rev-vdW-DF2 predicts that the Langmuir–Hinshelwood step NH₃* + F* → NH₂* + HF* on the Al-terminated (110) face of γ-TiAl (remark: this method missed its lab check; a lower minimum lies just before the saddle) has an E_act vs. separately adsorbed reactants of 1.54 eV.
RPBE//rev-vdW-DF2 gives the surface reaction CCHCHCHCHC(ads) + O(ads) → CCHCHCCHC(ads) + OH(ads) on Rh(111) an E_act vs. separately adsorbed reactants of 1.31 eV.
rev-vdW-DF2 gives the reaction MoF* + H* → Mo* + HF* on Mo(321) (remark: this method missed its lab check) an E_act vs. separately adsorbed reactants of 2.21 eV.
rev-vdW-DF2 predicts that the Ti(C₂H₅)Cl₃* + H* -> TiCl₃* + C₂H₆* step on the Al-terminated Al₃Ti(110) slab (remark: this method missed its lab check) has an E_act vs. separately adsorbed reactants of 0.84 eV.
r2SCAN+rVV10//rev-vdW-DF2 gives the Langmuir–Hinshelwood step cyclo[C(CHCH₂)CHCHCHCH](a) + O(a) → cyclo[C(CHCH)CHCHCHCH](a) + OH(a) over Ir(111) (remark: the same calculation in rev-vdW-DF2 missed its lab check) an E_act vs. separately adsorbed reactants of 1.65 eV.
RPBE//rev-vdW-DF2 gives the reaction SiN(CH3)2* + H* → HN(CH3)2* + Si* on Si/Ti-terminated C54-TiSi2(131) (axes a < b < c) an E_act vs. separately adsorbed reactants of 1.05 eV.
r2SCAN+rVV10//rev-vdW-DF2 predicts that the formation of MoH* and H₂* from MoH₂* and H* on Si-terminated MoSi₂(101̄1) (hexagonal phase) (remark: the same calculation in rev-vdW-DF2 missed its lab check; the surface itself rearranges; an adsorbed atom has sunk below the surface; the saddle is only one stage's, and another may be higher; DFT didn't follow the whole path; the top lies below the separated reactants or products) has an E_act vs. separately adsorbed reactants of 0.99 eV.
optB88-vdW//rev-vdW-DF2 gives the surface reaction CH₃CH₂OH(ads) + I(ads) → CH₃CH₂O(ads) + HI(ads) on Cu(111) (remark: the same calculation in rev-vdW-DF2 missed its lab check; only an estimate, as no saddle converged) an E_act vs. separately adsorbed reactants of 1.56 eV.